Relaxed structures from a DFT study of Ru(C6H6)(chd) adsorbed on Ru(10-15) precovered with 5.9 CO per nm²

They can include metastable forms and reference structures, such as a clean host or a free molecule. Learned potentials proposed many of the starting structures, and made any amorphous part.

A slab (C22H14O10Ru101), relaxed in rev-vdW-DF2 with the first 50 atoms held:
147
Lattice="14.2115 0 0 -6.4626 11.9131 0 0 0 27.5" pbc="T T F"
Ru 7.378 0.919 6
Ru 6.086 3.301 6
Ru 4.793 5.684 6
Ru 3.501 8.067 6
Ru 2.208 10.449 6
Ru 0.273 0.148 6.134
Ru -1.02 2.53 6.134
Ru -2.312 4.913 6.134
Ru -3.605 7.296 6.134
Ru -4.897 9.678 6.134
Ru 4.793 1.058 6.803
Ru 3.501 3.441 6.803
Ru 2.208 5.824 6.803
Ru 0.916 8.206 6.803
Ru -0.377 10.589 6.803
Ru 11.899 0.287 6.937
Ru 10.607 2.67 6.937
Ru 9.314 5.053 6.937
Ru 8.022 7.435 6.937
Ru 6.729 9.818 6.937
Ru 2.208 1.198 7.607
Ru 0.916 3.581 7.607
Ru -0.377 5.963 7.607
Ru -1.669 8.346 7.607
Ru -2.962 10.729 7.607
Ru 9.314 0.427 7.741
Ru 8.022 2.81 7.741
Ru 6.729 5.192 7.741
Ru 5.437 7.575 7.741
Ru 4.144 9.957 7.741
Ru -0.377 1.338 8.41
Ru -1.669 3.72 8.41
Ru -2.962 6.103 8.41
Ru -4.254 8.485 8.41
Ru -5.547 10.868 8.41
Ru 6.729 0.567 8.544
Ru 5.437 2.949 8.544
Ru 4.144 5.332 8.544
Ru 2.852 7.714 8.544
Ru 1.559 10.097 8.544
Ru 11.25 1.477 9.214
Ru 9.957 3.86 9.214
Ru 8.665 6.242 9.214
Ru 7.372 8.625 9.214
Ru 6.08 11.008 9.214
Ru 4.144 0.706 9.348
Ru 2.852 3.089 9.348
Ru 1.559 5.471 9.348
Ru 0.267 7.854 9.348
Ru -1.026 10.237 9.348
Ru 8.679 1.627 10.034
Ru 7.383 4.007 10.013
Ru 6.077 6.385 9.99
Ru 4.793 8.764 10.013
Ru 3.489 11.144 10.024
Ru 1.552 0.853 10.123
Ru 0.26 3.213 10.121
Ru -1.019 5.608 10.099
Ru -2.32 7.993 10.12
Ru -3.609 10.386 10.115
Ru 6.082 1.753 10.779
Ru 4.777 4.138 10.774
Ru 3.484 6.522 10.761
Ru 2.203 8.903 10.775
Ru 0.903 11.28 10.756
Ru 13.177 0.985 10.928
Ru 10.591 5.754 10.936
Ru 9.304 8.128 10.903
Ru 7.996 10.524 10.919
Ru 11.877 3.361 10.954
Ru 3.461 1.875 11.627
Ru 2.163 4.256 11.573
Ru 0.896 6.648 11.624
Ru -0.415 9.021 11.577
Ru -1.695 11.411 11.602
Ru 7.982 5.912 11.677
Ru 6.701 8.264 11.709
Ru 5.415 10.606 11.748
Ru 10.576 1.1 11.755
Ru 9.248 3.515 11.812
Ru -2.992 9.191 12.314
Ru 0.821 2.003 12.358
Ru -0.364 4.415 12.446
Ru -1.682 6.811 12.375
Ru 8.039 1.244 12.521
Ru 6.715 3.642 12.47
Ru 4.117 8.408 12.471
Ru 2.799 10.769 12.513
Ru -4.275 11.569 12.458
Ru 5.433 6.046 12.559
Ru 11.277 4.609 13.143
Ru 8.7 9.275 13.114
Ru 7.333 11.705 13.095
Ru 12.473 2.124 13.171
Ru 10.021 7 13.169
Ru 5.452 1.41 13.344
Ru 4.134 3.73 13.317
Ru 2.839 6.176 13.341
Ru 1.567 8.513 13.33
Ru 0.235 10.925 13.33
C 8.669 3.589 13.995
Ru 4.834 11.752 14.046
C 8.942 2.179 14.336
H 7.597 3.869 14.252
C -0.149 4.599 14.32
C 5.991 6.288 14.344
C -2.453 7.091 14.262
C -4.037 11.791 14.326
C 9.562 4.633 14.547
C 10.305 1.844 14.734
H 5.136 8.938 14.723
C 5.235 2.873 14.802
C 3.162 4.754 14.792
H 9.082 5.58 14.849
C 8.899 8.433 14.817
C 0.493 9.511 14.776
C 6.275 0.271 14.864
C 2.515 7.501 14.857
H 8.197 1.695 14.986
H 7.257 10.343 14.968
C 11.232 2.898 15.072
C 10.777 4.252 15.197
C 5.101 9.916 15.217
C 6.281 10.717 15.349
H 10.327 0.975 15.427
O 6.326 6.406 15.449
O -2.134 7.231 15.392
O 2.55 0.006 15.472
O -0.084 4.691 15.475
H 2.97 10.036 15.471
H 12.122 2.637 15.657
C 3.916 10.513 15.721
O 5.595 3.093 15.903
O 2.847 4.558 15.907
H 11.294 4.933 15.878
O 8.894 8.108 15.942
O 0.134 9.278 15.871
C 12.597 0.044 16.015
O 6.436 0.351 16.03
H 13.459 0.719 15.997
O 2.758 7.624 16.004
C 3.933 11.254 17.039
H 3.028 11.876 17.133
C 11.68 0.174 17.208
H 11.448 1.234 17.398
H 3.848 10.492 17.835
H 5.789 11.754 18.093

A slab (C22H14O10Ru101), relaxed in rev-vdW-DF2 with the first 50 atoms held:
147
Lattice="14.2115 0 0 -6.4626 11.9131 0 0 0 27.5" pbc="T T F"
Ru 7.378 0.919 6
Ru 6.086 3.301 6
Ru 4.793 5.684 6
Ru 3.501 8.067 6
Ru 2.208 10.449 6
Ru 0.273 0.148 6.134
Ru -1.02 2.53 6.134
Ru -2.312 4.913 6.134
Ru -3.605 7.296 6.134
Ru -4.897 9.678 6.134
Ru 4.793 1.058 6.803
Ru 3.501 3.441 6.803
Ru 2.208 5.824 6.803
Ru 0.916 8.206 6.803
Ru -0.377 10.589 6.803
Ru 11.899 0.287 6.937
Ru 10.607 2.67 6.937
Ru 9.314 5.053 6.937
Ru 8.022 7.435 6.937
Ru 6.729 9.818 6.937
Ru 2.208 1.198 7.607
Ru 0.916 3.581 7.607
Ru -0.377 5.963 7.607
Ru -1.669 8.346 7.607
Ru -2.962 10.729 7.607
Ru 9.314 0.427 7.741
Ru 8.022 2.81 7.741
Ru 6.729 5.192 7.741
Ru 5.437 7.575 7.741
Ru 4.144 9.957 7.741
Ru -0.377 1.338 8.41
Ru -1.669 3.72 8.41
Ru -2.962 6.103 8.41
Ru -4.254 8.485 8.41
Ru -5.547 10.868 8.41
Ru 6.729 0.567 8.544
Ru 5.437 2.949 8.544
Ru 4.144 5.332 8.544
Ru 2.852 7.714 8.544
Ru 1.559 10.097 8.544
Ru 11.25 1.477 9.214
Ru 9.957 3.86 9.214
Ru 8.665 6.242 9.214
Ru 7.372 8.625 9.214
Ru 6.08 11.008 9.214
Ru 4.144 0.706 9.348
Ru 2.852 3.089 9.348
Ru 1.559 5.471 9.348
Ru 0.267 7.854 9.348
Ru -1.026 10.237 9.348
Ru 8.682 1.631 10.024
Ru 7.394 3.999 10.027
Ru 6.083 6.383 9.994
Ru 4.798 8.764 10.011
Ru 3.496 11.141 10.017
Ru 1.567 0.847 10.114
Ru 0.267 3.225 10.117
Ru -1.022 5.616 10.113
Ru -2.318 7.995 10.12
Ru -3.607 10.379 10.112
Ru 6.072 1.762 10.774
Ru 4.781 4.13 10.767
Ru 3.483 6.528 10.76
Ru 2.206 8.908 10.766
Ru 0.9 11.272 10.765
Ru 13.158 0.993 10.936
Ru 10.58 5.746 10.933
Ru 9.302 8.125 10.925
Ru 7.992 10.534 10.912
Ru 11.886 3.359 10.952
Ru 3.469 1.883 11.625
Ru 2.18 4.273 11.569
Ru 0.908 6.656 11.617
Ru -0.423 9.021 11.574
Ru -1.692 11.413 11.606
Ru 10.573 1.083 11.733
Ru 8.003 5.907 11.683
Ru 6.702 8.255 11.716
Ru 5.418 10.606 11.765
Ru 9.267 3.494 11.944
Ru -1.715 6.817 12.32
Ru -2.994 9.142 12.318
Ru 0.868 2.015 12.438
Ru -0.366 4.464 12.434
Ru -4.25 11.552 12.447
Ru 7.981 1.211 12.476
Ru 6.663 3.65 12.469
Ru 4.121 8.412 12.468
Ru 2.807 10.77 12.496
Ru 5.436 6.045 12.559
Ru 11.34 4.688 13.144
Ru 10.026 6.998 13.13
Ru 8.701 9.3 13.112
Ru 7.335 11.687 13.09
Ru 12.409 2.153 13.185
Ru 4.144 3.752 13.328
Ru 2.851 6.193 13.344
Ru 1.557 8.52 13.325
Ru 0.233 10.937 13.319
Ru 5.469 1.419 13.356
C 9.271 2.484 13.973
C 8.803 3.844 14.088
Ru 4.87 11.754 14.063
C -0.192 5.023 14.242
H 8.479 1.733 14.297
C 1.022 2.171 14.317
H 7.726 3.978 14.347
C 6.033 6.333 14.323
C -3.761 11.488 14.282
C 10.608 2.08 14.495
C 9.69 4.867 14.655
C 0.378 9.442 14.719
C 5.229 2.865 14.815
C 3.212 4.813 14.818
C 8.978 8.438 14.788
H 4.911 8.922 14.815
C 6.398 0.317 14.859
C 2.482 7.535 14.86
H 9.206 5.78 15.031
C 11.418 3.133 15.099
H 7.114 10.178 15.131
H 10.469 1.183 15.178
C 10.927 4.471 15.262
C 4.931 9.918 15.273
O -0.108 5.306 15.365
O 6.393 6.474 15.417
H 2.803 10.205 15.384
O -3.482 11.463 15.407
O 1.082 2.231 15.476
C 6.16 10.617 15.463
H 12.278 2.854 15.72
C 3.766 10.629 15.671
O -0.09 9.19 15.77
O 5.576 3.085 15.921
O 2.926 4.64 15.943
H -2.756 5.156 15.927
O 9.074 8.106 15.91
O 6.66 0.415 16.006
O 2.705 7.655 16.012
C 6.064 11.904 16.048
H 13.436 0.6 16.061
H 9.36 0.204 16.957
C 3.754 11.426 16.957
C 11.549 0.253 17.174
H 11.39 1.336 17.295
H 3.558 10.714 17.779
H 5.572 11.838 18.11

A slab (C22H14O10Ru101), relaxed in rev-vdW-DF2 with the first 50 atoms held:
147
Lattice="14.2115 0 0 -6.4626 11.9131 0 0 0 27.5" pbc="T T F"
Ru 7.378 0.919 6
Ru 6.086 3.301 6
Ru 4.793 5.684 6
Ru 3.501 8.067 6
Ru 2.208 10.449 6
Ru 0.273 0.148 6.134
Ru -1.02 2.53 6.134
Ru -2.312 4.913 6.134
Ru -3.605 7.296 6.134
Ru -4.897 9.678 6.134
Ru 4.793 1.058 6.803
Ru 3.501 3.441 6.803
Ru 2.208 5.824 6.803
Ru 0.916 8.206 6.803
Ru -0.377 10.589 6.803
Ru 11.899 0.287 6.937
Ru 10.607 2.67 6.937
Ru 9.314 5.053 6.937
Ru 8.022 7.435 6.937
Ru 6.729 9.818 6.937
Ru 2.208 1.198 7.607
Ru 0.916 3.581 7.607
Ru -0.377 5.963 7.607
Ru -1.669 8.346 7.607
Ru -2.962 10.729 7.607
Ru 9.314 0.427 7.741
Ru 8.022 2.81 7.741
Ru 6.729 5.192 7.741
Ru 5.437 7.575 7.741
Ru 4.144 9.957 7.741
Ru -0.377 1.338 8.41
Ru -1.669 3.72 8.41
Ru -2.962 6.103 8.41
Ru -4.254 8.485 8.41
Ru -5.547 10.868 8.41
Ru 6.729 0.567 8.544
Ru 5.437 2.949 8.544
Ru 4.144 5.332 8.544
Ru 2.852 7.714 8.544
Ru 1.559 10.097 8.544
Ru 11.25 1.477 9.214
Ru 9.957 3.86 9.214
Ru 8.665 6.242 9.214
Ru 7.372 8.625 9.214
Ru 6.08 11.008 9.214
Ru 4.144 0.706 9.348
Ru 2.852 3.089 9.348
Ru 1.559 5.471 9.348
Ru 0.267 7.854 9.348
Ru -1.026 10.237 9.348
Ru 8.677 1.624 10.016
Ru 7.375 4.003 9.994
Ru 6.089 6.374 10.014
Ru 4.783 8.756 10.024
Ru 3.51 11.159 10.032
Ru 1.554 0.831 10.124
Ru 0.266 3.222 10.107
Ru -1.032 5.611 10.123
Ru -2.316 8.005 10.107
Ru -3.615 10.384 10.122
Ru 6.071 1.755 10.777
Ru 4.778 4.138 10.763
Ru 3.496 6.517 10.774
Ru 2.194 8.895 10.753
Ru 0.913 11.284 10.774
Ru 11.887 3.364 10.932
Ru 10.589 5.767 10.914
Ru 9.274 8.14 10.913
Ru 8.006 10.521 10.923
Ru 13.157 0.989 10.973
Ru 3.458 1.875 11.573
Ru 2.186 4.255 11.62
Ru 0.875 6.637 11.574
Ru -0.404 9.03 11.603
Ru -1.708 11.413 11.622
Ru 9.286 3.527 11.683
Ru 8.006 5.878 11.711
Ru 6.712 8.214 11.746
Ru 10.547 1.143 11.818
Ru 5.399 10.616 11.755
Ru -1.698 6.819 12.301
Ru -0.357 4.432 12.368
Ru -4.337 11.531 12.353
Ru 8.011 1.252 12.472
Ru 0.922 2.014 12.452
Ru 5.409 6.023 12.472
Ru 4.092 8.377 12.509
Ru -2.981 9.185 12.467
Ru 2.873 10.76 12.509
Ru 6.727 3.66 12.559
Ru 10.027 6.918 13.116
Ru 8.639 9.341 13.076
Ru 12.58 2.267 13.216
Ru 11.306 4.683 13.197
Ru 7.244 11.647 13.185
Ru 5.431 1.348 13.321
Ru 4.132 3.789 13.345
Ru 2.849 6.121 13.329
Ru 1.529 8.539 13.321
Ru 0.287 10.933 13.339
C 9.981 1.105 13.996
Ru 6.176 9.285 14.059
H 8.896 1.337 14.257
C 1.192 2.063 14.329
C 7.289 3.861 14.35
C -1.219 4.325 14.285
C -2.747 9.436 14.33
C 3.832 11.6 14.285
C 10.814 2.14 14.627
C 5.243 11.305 14.621
C 10.376 5.64 14.719
H 6.358 6.437 14.737
C 6.505 0.471 14.812
C 4.478 2.381 14.804
C 1.749 7.105 14.761
H 10.31 3.055 14.948
C 3.772 5.106 14.863
C 1.157 9.819 14.851
H 8.539 7.753 14.98
H 3.164 11.125 15.023
C 12.564 0.465 15.078
C 6.369 7.422 15.219
C 12.038 1.785 15.257
H 5.275 10.424 15.326
O -0.752 4.519 15.361
C 7.582 8.164 15.354
O 1.291 2.073 15.484
O 7.619 3.952 15.457
H 4.243 7.646 15.462
O -2.626 9.58 15.475
H 13.445 0.21 15.68
C 5.21 8.078 15.713
O 1.357 6.876 15.845
O 6.847 0.674 15.921
O 4.187 2.199 15.927
O 10.149 5.647 15.877
H 12.508 2.447 15.986
O 3.994 5.225 16.015
C 7.486 9.426 15.995
O 1.361 9.905 16.01
H 8.379 10.06 15.978
C 5.261 8.82 17.031
H 4.38 9.474 17.127
C 6.575 9.608 17.189
H 6.381 10.678 17.361
H 5.155 8.063 17.827
H 7.133 9.268 18.08

A slab (C22H14O10Ru101), relaxed in rev-vdW-DF2 with the first 50 atoms held:
147
Lattice="14.2115 0 0 -6.4626 11.9131 0 0 0 27.5" pbc="T T F"
Ru 7.378 0.919 6
Ru 6.086 3.301 6
Ru 4.793 5.684 6
Ru 3.501 8.067 6
Ru 2.208 10.449 6
Ru 0.273 0.148 6.134
Ru -1.02 2.53 6.134
Ru -2.312 4.913 6.134
Ru -3.605 7.296 6.134
Ru -4.897 9.678 6.134
Ru 4.793 1.058 6.803
Ru 3.501 3.441 6.803
Ru 2.208 5.824 6.803
Ru 0.916 8.206 6.803
Ru -0.377 10.589 6.803
Ru 11.899 0.287 6.937
Ru 10.607 2.67 6.937
Ru 9.314 5.053 6.937
Ru 8.022 7.435 6.937
Ru 6.729 9.818 6.937
Ru 2.208 1.198 7.607
Ru 0.916 3.581 7.607
Ru -0.377 5.963 7.607
Ru -1.669 8.346 7.607
Ru -2.962 10.729 7.607
Ru 9.314 0.427 7.741
Ru 8.022 2.81 7.741
Ru 6.729 5.192 7.741
Ru 5.437 7.575 7.741
Ru 4.144 9.957 7.741
Ru -0.377 1.338 8.41
Ru -1.669 3.72 8.41
Ru -2.962 6.103 8.41
Ru -4.254 8.485 8.41
Ru -5.547 10.868 8.41
Ru 6.729 0.567 8.544
Ru 5.437 2.949 8.544
Ru 4.144 5.332 8.544
Ru 2.852 7.714 8.544
Ru 1.559 10.097 8.544
Ru 11.25 1.477 9.214
Ru 9.957 3.86 9.214
Ru 8.665 6.242 9.214
Ru 7.372 8.625 9.214
Ru 6.08 11.008 9.214
Ru 4.144 0.706 9.348
Ru 2.852 3.089 9.348
Ru 1.559 5.471 9.348
Ru 0.267 7.854 9.348
Ru -1.026 10.237 9.348
Ru 8.677 1.635 10.027
Ru 7.394 4.004 10.026
Ru 6.075 6.388 10.018
Ru 4.79 8.777 10.012
Ru 3.5 11.15 9.996
Ru 1.563 0.844 10.114
Ru 0.267 3.223 10.107
Ru -1.025 5.618 10.119
Ru -2.322 7.986 10.122
Ru -3.601 10.381 10.112
Ru 6.08 1.748 10.773
Ru 4.768 4.142 10.767
Ru 3.498 6.524 10.767
Ru 2.197 8.893 10.758
Ru 0.898 11.289 10.765
Ru 13.179 0.994 10.937
Ru 11.862 3.352 10.927
Ru 9.293 8.118 10.932
Ru 8.012 10.475 10.904
Ru 10.599 5.745 10.951
Ru 3.473 1.883 11.604
Ru 2.172 4.263 11.57
Ru 0.895 6.658 11.614
Ru -0.413 9.02 11.567
Ru -1.696 11.405 11.622
Ru 10.61 1.105 11.695
Ru 7.964 5.891 11.734
Ru 5.412 10.65 11.715
Ru 6.674 8.289 11.768
Ru 9.279 3.48 11.948
Ru 0.881 2.023 12.316
Ru -1.661 6.783 12.335
Ru -0.368 4.407 12.442
Ru -2.999 9.138 12.447
Ru 7.987 1.21 12.469
Ru 6.658 3.645 12.474
Ru 5.395 6.017 12.496
Ru 4.122 8.391 12.469
Ru -4.266 11.577 12.451
Ru 2.851 10.787 12.553
Ru 8.631 9.31 13.084
Ru 7.399 11.774 13.103
Ru 12.632 2.141 13.172
Ru 11.382 4.602 13.151
Ru 9.875 6.846 13.173
Ru 5.472 1.416 13.35
Ru 4.137 3.76 13.325
Ru 2.854 6.19 13.334
Ru 1.551 8.516 13.331
Ru 0.231 10.947 13.323
C 8.414 4.057 13.973
C 9.304 2.932 14.116
Ru 7.343 7.232 14.069
H 7.353 3.799 14.294
C -0.101 4.739 14.292
C -2.75 8.946 14.311
C 3.357 11.082 14.347
C -3.978 11.879 14.302
H 8.835 1.95 14.36
C 8.791 5.406 14.487
C 13.012 0.707 14.687
C 10.629 3.128 14.702
C 6.533 0.406 14.822
C 5.117 2.82 14.842
C 3.208 4.804 14.809
H 5.01 8.846 14.797
C 0.55 9.532 14.793
C 2.508 7.547 14.85
H 11.129 2.24 15.101
C 10.109 5.53 15.099
H 7.271 10.006 15.09
H 7.952 5.773 15.168
C 10.969 4.397 15.27
C 5.854 8.325 15.261
O 2.646 0.133 15.438
O 0.019 4.93 15.429
H 4.924 6.398 15.425
C 7.117 8.968 15.429
O -2.643 8.854 15.468
O 3.631 11.269 15.458
H 10.329 6.405 15.72
C 5.808 6.971 15.694
O 6.888 0.562 15.935
O 12.816 0.677 15.852
H -2.383 4.48 15.938
O 2.924 4.653 15.942
O 0.219 9.379 15.909
O 5.402 2.996 15.973
O 2.749 7.688 15.996
C 8.14 8.189 16.025
H 9.15 8.611 16.026
H 6.57 5.457 17.014
C 6.47 6.554 16.987
C 7.827 7.256 17.176
H 8.64 6.526 17.306
H 5.774 6.806 17.807
H 7.832 7.864 18.098

A slab (C22H14O10Ru101), relaxed in rev-vdW-DF2 with the first 50 atoms held:
147
Lattice="14.2115 0 0 -6.4626 11.9131 0 0 0 27.5" pbc="T T F"
Ru 7.378 0.919 6
Ru 6.086 3.301 6
Ru 4.793 5.684 6
Ru 3.501 8.067 6
Ru 2.208 10.449 6
Ru 0.273 0.148 6.134
Ru -1.02 2.53 6.134
Ru -2.312 4.913 6.134
Ru -3.605 7.296 6.134
Ru -4.897 9.678 6.134
Ru 4.793 1.058 6.803
Ru 3.501 3.441 6.803
Ru 2.208 5.824 6.803
Ru 0.916 8.206 6.803
Ru -0.377 10.589 6.803
Ru 11.899 0.287 6.937
Ru 10.607 2.67 6.937
Ru 9.314 5.053 6.937
Ru 8.022 7.435 6.937
Ru 6.729 9.818 6.937
Ru 2.208 1.198 7.607
Ru 0.916 3.581 7.607
Ru -0.377 5.963 7.607
Ru -1.669 8.346 7.607
Ru -2.962 10.729 7.607
Ru 9.314 0.427 7.741
Ru 8.022 2.81 7.741
Ru 6.729 5.192 7.741
Ru 5.437 7.575 7.741
Ru 4.144 9.957 7.741
Ru -0.377 1.338 8.41
Ru -1.669 3.72 8.41
Ru -2.962 6.103 8.41
Ru -4.254 8.485 8.41
Ru -5.547 10.868 8.41
Ru 6.729 0.567 8.544
Ru 5.437 2.949 8.544
Ru 4.144 5.332 8.544
Ru 2.852 7.714 8.544
Ru 1.559 10.097 8.544
Ru 11.25 1.477 9.214
Ru 9.957 3.86 9.214
Ru 8.665 6.242 9.214
Ru 7.372 8.625 9.214
Ru 6.08 11.008 9.214
Ru 4.144 0.706 9.348
Ru 2.852 3.089 9.348
Ru 1.559 5.471 9.348
Ru 0.267 7.854 9.348
Ru -1.026 10.237 9.348
Ru 8.671 1.621 10.022
Ru 7.38 4.003 10.016
Ru 6.088 6.389 10.02
Ru 4.79 8.766 10.021
Ru 3.503 11.151 10.018
Ru 1.559 0.848 10.135
Ru 0.27 3.222 10.137
Ru -1.032 5.61 10.126
Ru -2.314 7.993 10.132
Ru -3.617 10.375 10.135
Ru 6.08 1.754 10.766
Ru 4.787 4.144 10.776
Ru 3.488 6.521 10.761
Ru 2.199 8.903 10.763
Ru 0.905 11.287 10.767
Ru 13.164 0.973 10.922
Ru 11.877 3.36 10.939
Ru 10.577 5.736 10.899
Ru 9.293 8.126 10.933
Ru 7.992 10.509 10.913
Ru 3.46 1.883 11.626
Ru 2.169 4.262 11.615
Ru 0.865 6.64 11.587
Ru -0.41 9.028 11.631
Ru -1.718 11.4 11.588
Ru 10.568 1.117 11.716
Ru 9.295 3.491 11.707
Ru 7.983 5.884 11.717
Ru 6.702 8.255 11.714
Ru 5.405 10.637 11.711
Ru -0.373 4.429 12.342
Ru -1.71 6.785 12.337
Ru -2.945 9.191 12.349
Ru -4.282 11.553 12.343
Ru 0.877 2.029 12.356
Ru 7.992 1.241 12.463
Ru 6.716 3.636 12.483
Ru 5.411 6.038 12.468
Ru 4.092 8.382 12.472
Ru 2.83 10.785 12.475
Ru 12.6 2.203 13.19
Ru 11.296 4.603 13.197
Ru 10.028 6.958 13.192
Ru 8.716 9.385 13.176
Ru 7.368 11.706 13.186
Ru 5.458 1.435 13.307
Ru 4.216 3.819 13.322
Ru 2.856 6.154 13.339
Ru 1.572 8.581 13.324
Ru 0.301 10.931 13.337
C 12.435 0.635 14.514
C 7.386 10.046 14.547
C 5.605 2.967 14.648
C 9.96 5.462 14.593
C 9.69 8.318 14.691
C 5.926 0.138 14.82
C 11.917 3.418 14.752
C 3.771 5.177 14.848
C 1.822 7.152 14.785
C 1.442 10.025 14.799
H 2.692 2.617 15.029
H 3.093 0.157 15.275
O 11.842 0.337 15.481
O 6.848 9.748 15.546
O 9.443 5.172 15.602
C 2.017 2.02 15.652
O 6.088 3.225 15.697
C 2.24 0.622 15.776
O -4.282 8.492 15.832
O 11.947 3.418 15.927
O 1.409 6.974 15.873
O 1.797 10.195 15.907
O 5.684 0.046 15.972
O 3.93 5.203 16.017
H 0.786 3.725 16.247
C 0.942 2.648 16.337
C -5.039 11.77 16.655
H -4.832 10.709 16.798
C 0.122 1.871 17.2
C 0.341 0.474 17.335
H 5.075 2.061 17.551
Ru 2.253 1.584 17.805
H -0.681 2.353 17.756
H 7.46 11.798 18.002
H 3.643 4.057 18.183
C 4.322 1.976 18.334
H -2.021 11.748 18.494
C 3.514 3.101 18.692
C 3.955 0.726 18.9
C 2.437 2.843 19.586
H 1.709 3.644 19.739
C 3.435 0.623 20.318
H -3.613 11.61 20.422
C 2.588 1.853 20.723
H 4.301 0.51 20.997
H 1.592 1.541 21.069
H 3.055 2.378 21.578
